{"formula": "cubic rubidium tetrahydroborate", "sg": "F-43m, No. 216", "xc": "r2SCAN0", "cell length a [angstrom]": 6.923}